According to rev-vdW-DF2, Mo2TiTe6 (space group C2/m, monoclinic) has a formation energy of -0.34 eV/atom.
According to r²SCAN, TiPtGe (space group P2_1/m, monoclinic) has a formation energy of -0.61 eV/atom.
According to HSE, SnGe2Br6 (space group C2/m) (remark: doubtful: it includes the strain energy of another functional's geometry) has a formation energy of -0.67 eV/atom.
At the r²SCAN level, ordered Sn0.4Si0.2Ge0.4 (space group R3m, rhombohedral) shows a formation energy of 0.12 eV/atom.
According to GGA-PBEsol, Y2Au2ZnHg2 (space group P-1, triclinic) (P-1 configuration, 25% heteroatomic pairs) has a formation energy of -0.59 eV/atom.
At the GGA-PBEsol level, Cr3AlB4 (space group Pmmm, orthorhombic) shows a formation energy of -0.49 eV/atom.
At the GGA-PBEsol level, Hf2AuAs4 (space group P-4m2, tetragonal) shows a formation energy of -0.62 eV/atom.
According to DFT-LDA, Ga2Y3N5 (space group C2/m, monoclinic) (remark: doubtful: it includes the strain energy of another functional's geometry) has a formation energy of -1.48 eV/atom.